crystal, symmetry, case, theory, remark, formation energy [eV/atom], experiment
HfSnS2Se2, "C2/m, no. 12", "2D form, 1L nanosheet", DFT (LDA), doubtful: it includes the strain energy of another functional's geometry, -0.87, -
Ga2AlBP4, "Pm, no. 6", -, DFT-PBEsol, -, -0.30, -
PbSiCSn, Pmm2, "sheet, 1 layer", vdW-DF-cx, doubtful: it includes the strain energy of another functional's geometry, 0.49, -
Hg3Mg3Se4S2, Cm, -, MACE-MPA-0 (machine-learned potential), -, -0.74, -
Au2Cu, "P-3m1, no. 164", -, DFT (LDA), -, 0.00, -
ordered Si0.5Ge0.4Sn0.1, "R3m, no. 160", -, AM05, doubtful: it includes the strain energy of another functional's geometry, 0.06, -
Sc2PBr3, "P4/mmm, no. 123", -, DFT-PBE, -, -1.35, -
wurtzite aluminum arsenide, "P63mc, no. 186", -, revPBE, doubtful: it includes the strain energy of another functional's geometry, -0.49, "AlAs (zincblende, F-43m): formation enthalpy = -116.3 kJ/mol (300 K)"
NaH2OCl, Cmcm, -, DFT-PBE, -, -1.35, -
MgZnSiGeO6, "R3, no. 146", -, DFT (LDA), doubtful: it includes the strain energy of another functional's geometry, -2.51, -
CrB-type vanadium monoboride, "Cmcm, no. 63", -, DFT-PBEsol, doubtful: it includes the strain energy of another functional's geometry, -0.89, formation enthalpy = -0.71768 eV/atom (298 K)
α-magnesium dichloride, -, "2D form, 1L nanosheet", PBE+D3(BJ), -, -1.95, -